crystal & space group & case & theory & remark & result \\
\hline
Cr5Mn & C2/m & - & HISS & - & DOS near E$_{F}$ (about ±0.2 eV) 0.472 states/eV per atom \\
CaBi & P63/mmc & (10-10) surface, 16.8 Å film & HSE06 hybrid DFT & doubtful & DOS near E$_{F}$ (about ±0.2 eV) 0.170 states/eV per atom \\
La2SbSe & R-3m & (11-20) surface, 6.6 Å film & HSEsol & - & DOS near E$_{F}$ (about ±0.2 eV) 0.332 states/eV per atom \\
CaAu4Ag2 & I4/mmm & (101) surface, 8.5 Å film & DFT (PBEsol) & - & DOS near E$_{F}$ (about ±0.2 eV) 0.320 states/eV per atom \\
Ti3Nb2Ru5 & P4/mmm & (110) surface, 8.7 Å film & DFT (PBEsol) & - & DOS near E$_{F}$ (about ±0.2 eV) 0.742 states/eV per atom \\
Zr$_{8}$Cu & I4/mmm & (001) slab, 6.3 Å slab & r2SCAN meta-GGA & - & DOS near E$_{F}$ (about ±0.2 eV) 1.267 states/eV per atom \\
BaCu$_{2}$Al & P6$_{3}$/mmc & (10-10) slab, 11.1 Å slab & HSEsol & doubtful & DOS near E$_{F}$ (about ±0.2 eV) 0.353 states/eV per atom \\
PdNiCu$_{2}$ & R-3m & - & r2SCAN meta-GGA & - & DOS near E$_{F}$ (about ±0.2 eV) 0.723 states/eV per atom; Fermi-surface average of v$_{F}$ 4.077 10⁵ m/s; spin polarization near the Fermi level -46.93 %; largest local spin magnetic moment μ$_{spin}$ 0.518 μ_B \\
Ru$_{3}$Ga$_{2}$Al & - & (010) thin film, thickness ≈ 13 Å, indexed as {110} in the underlying cubic cell, In substituted for the outermost Ga & vdW-DF3-opt1 & - & DOS near E$_{F}$ (about ±0.2 eV) 0.972 states/eV per atom \\
Ti$_{2}$VC & P6$_{3}$/mmc & - & r2SCAN+rVV10 & - & DOS near E$_{F}$ (about ±0.2 eV) 0.998 states/eV per atom \\
SrZn2Sn2 & P21/m & - & HSEsol & - & DOS near E$_{F}$ (about ±0.2 eV) 0.166 states/eV per atom \\
Au$_{2}$Cu$_{2}$SnBi & I4mm & (100) slab, 6.3 Å slab & DFT (PBEsol) & doubtful & DOS near E$_{F}$ (about ±0.2 eV) 0.334 states/eV per atom \\
ScHf$_{3}$Pt$_{2}$ & - & (110) thin film, thickness ≈ 8 Å, indices referred to the ordered cell & HSE06 hybrid DFT & - & DOS near E$_{F}$ (about ±0.2 eV) 0.529 states/eV per atom \\
Pd$_{2}$Cu$_{7}$ & P-31m & - & DFT-LDA & - & DOS near E$_{F}$ (about ±0.2 eV) 0.356 states/eV per atom \\
Zr$_{4}$GaSi & - & (101) thin film, about 8 Å thick, orientation given in the ordered crystal's axes, with aluminum in place of the outermost gallium & optPBE-vdW & - & DOS near E$_{F}$ (about ±0.2 eV) 0.954 states/eV per atom \\
Mg$_{2}$RhAu & P4/mmm & (110) slab, 9.1 Å slab & WC & - & DOS near E$_{F}$ (about ±0.2 eV) 0.385 states/eV per atom \\